Simulation summary

| crystal | space group | method | result |
|---|---|---|---|
| Sc2MnRh3 | Cmmm | HSE | computed band-gap energy 0.00 eV |
| BaIrPtS₅O | P1 | r²SCAN | maximum spin magnetic moment on a single atom 0.310 μB |